Task: estimate the PBEsol result for GeMoSi3W [#38] (biaxial ε∥ = -0.5%, (100) plane).
Answer: energy difference ΔE with respect to the unstrained lattice 1.235 meV/atom and mean in-plane normal stress in the tension-positive convention -2.825 GPa

Task: estimate the SCAN result for Co3Ru2Si10 [#139] (remark: doubtful: it includes the strain energy of another functional's geometry).
Answer: heat of formation -0.36 eV per atom

Task: estimate the r2SCAN+rVV10 result for PbSiP2 [P3m1] (at 8 GPa).
Answer: mean atomic volume 22.1 Å³ per atom

Task: estimate the HSE06@PBE result for a sheet of GeSb2Te4 (remark: doubtful: the step to a band edge, which was taken from another method's bands, may not hold here).
Answer: calculated energy gap 1.08 eV

Task: estimate the MEAM (force field) result for Pt2Mo-type VNi2 [Immm] (-1% uniaxial strain along [010]) (remark: doubtful: it relaxed to a cell whose proportions differ from the given one's by over 8%).
Answer: energy difference ΔE with respect to the unstrained lattice 1.766 meV/atom and uniaxial stress (tension positive) -4.608 GPa

Q: What does PBEsol give for Al4GaInN6 [#8]?
A: The mean atomic volume is 11.4 Å³ per atom.

Q: What does PBEsol give for O7Sb2Ti2 [#227]?
A: The second-order elastic constant C44 is 69.54 GPa, the Poisson's ratio (Hill) is 0.314, the vL (polycrystal) is 7.084 km s⁻¹, the polycrystalline transverse sound velocity is 3.690 km s⁻¹ and the θD^el is 538.4 K.

Q: What does PET-OMat-S (machine-learned potential) give for NbO8V2W [#65] (remark: doubtful: it relaxed to a cell whose proportions differ from the given one's by over 8%)?
A: The mean atomic volume is 11.5 Å³ per atom.

Q: What does PBE give for GaAl4Sb5 [R3m] (+1.5% biaxial strain in the (0001) plane) (remark: doubtful: the gap is so narrow that the bands may be inverted)?
A: The directional harmonic mean hole mass ⟨1/mh*⟩⁻¹ is 0.088 m_e.

Task: estimate the PBE result for Sn3PbTe4 [Pm-3m].
Answer: mean atomic volume 33.6 Å³ per atom

Q: What does PBEsol give for CdHgTe2 [#115] (at 3 GPa)?
A: The dilatation ΔV/V is -6.022 %.

Task: estimate the PBE+D3(BJ) result for MoReSe8W2 [#156] (biaxial ε∥ = -1.5%, (10-10) plane).
Answer: net magnetic moment μ 0.00 μ_B/atom

Task: estimate the CHGNet 0.3.0 (machine-learned potential) result for Ca2GeO6Ti [#123] (remark: without LO-TO splitting).
Answer: highest-frequency Γ mode without LO–TO splitting 784 1/cm

Q: What does PBEsol give for O3SnSr [#148]?
A: The calculated energy gap is 2.81 eV.
As measured, O3SnSr (Pnma) has a band gap of 3.93 eV.

Q: What does MACE-MPA-0 (machine-learned potential) give for Cr3InN [#221]?
A: The heat of formation is -0.10 eV per atom.

Task: estimate the PET-OMAD-S (machine-learned potential) result for B2InN3 [#36] (biaxial ε∥ = +1.5%, (100) plane).
Answer: energy difference ΔE with respect to the unstrained lattice 7.774 meV/atom and mean in-plane normal stress in the tension-positive convention 9.598 GPa

Task: estimate the PET-MAD-S 1.6 (machine-learned potential) result for CaO4S [#216] (+1% uniaxial deformation along [111]).
Answer: energy difference ΔE with respect to the unstrained lattice 0.246 meV/atom and uniaxial stress (tension positive) 0.262 GPa

Q: What does vdW-DF-cx give for Br6Cs5Rb [#10] (-2.4% uniaxial deformation along [100])?
A: The calculated energy gap is 4.23 eV.

Task: estimate the SevenNet-l3i5 (machine-learned potential) result for AgLaO7Ta2 [#119].
Answer: mean atomic volume 15.1 Å³ per atom

Task: estimate the r2SCAN result for a nanosheet of ReS3SeW (remark: doubtful: it includes the strain energy of another functional's geometry).
Answer: heat of formation -0.56 eV per atom

Q: What does PBE give for BaCOSn [#156] (at 2 GPa) (remark: doubtful: the gap is so narrow that the bands may be crossed or inverted)?
A: The calculated energy gap is 0.06 eV.

Q: What does PBEsol give for Na2NbO6Ta [#123] (applied [001]–[100] shear of +3.38%)?
A: The energy difference ΔE with respect to the unstrained lattice is 3.412 meV/atom and the shearing stress is 2.634 GPa.

Task: estimate the PBE result for Ba2BiSe6Ta [#225].
Answer: heat of formation -1.01 eV per atom

Task: estimate the HSE06@PBE result for a nanosheet of SSeSn (remark: doubtful).
Answer: ionization potential 6.60 eV